{"formula": "C14 SrMg2", "sg": "P63/mmc", "xc": "r2SCAN", "electron-phonon coupling strength": 0.24, "proportion of the total e-ph coupling strength λ carried by the three lowest-lying branches [%]": 15, "T_c [K]": 0.00, "anisotropic T_c [K]": 0.00, "Sommerfeld constant γ including the electron-phonon factor (1 + λ) [mJ/(K² mol of formula units)]": 5.4, "Fermi-level density of states g(E_F) summed over spin [per eV per atom]": 0.61}
{"formula": "C₁₆H₂₀FeN₁₄S₂", "sg": "P-1", "case": "conduction electrons", "xc": "r2SCAN+SOC", "remark": "The electrons are so heavy that they may hop rather than move in bands, which the calculation assumes", "S (900 K, doping 1e+18 cm⁻³) [uV/K]": -793, "S (900 K, doping 1e+19 cm⁻³) [uV/K]": -595, "S (900 K, doping 1e+20 cm⁻³) [uV/K]": -396, "S (900 K, doping 1e+21 cm⁻³) [uV/K]": -198}
{"formula": "BaSm₂PtO₅", "sg": "P4/mbm", "case": "600 K", "xc": "r2SCAN", "50% quantile of the κ_L-weighted phonon frequency distribution for a 100 nm grain size [1/cm]": 75, "90% quantile of the κ_L-weighted phonon frequency distribution for a 100 nm grain size [1/cm]": 408}
{"formula": "Sr₂(SO₃)(SO₄)", "sg": "Cm", "xc": "r2SCAN", "elastic modulus c11 [GPa]": 59.8, "elastic modulus c12 [GPa]": 18.7, "elastic modulus c13 [GPa]": 18.3, "elastic modulus c22 [GPa]": 86.8, "elastic modulus c23 [GPa]": 32.3, "elastic modulus c33 [GPa]": 69.7}